crystal; case; method; remark; distance between the film's outermost cation plane and the first electrode plane [Å]; buckling of the first electrode layer [Å]; net Bader charge on the half of the electrode adjacent to the interface [e/nm²]; average atoms-in-molecules (AIM) charge q(O) of the film's outermost oxygen [e]; signed distance from the film's outermost cation plane to its outermost oxygen atom (outward positive) [Å]
shorted metal-ferroelectric-metal structure of Pca2_1 Hf0.5Zr0.5O2(111) with Ru(0001) as top and bottom electrodes; 6 cation planes thick, ordered alloy, hcp Ru strained to fit the film, abrupt single-domain model, polarization counted from cubic fluorite, with Pt in place of the metal of the electrode's first plane at its top interface, polarized toward the top interface, at the interface that the polarization points toward; r2SCAN+rVV10; not checked against measurements; 2.84; 0.21; -1.43; -1.26; 0.80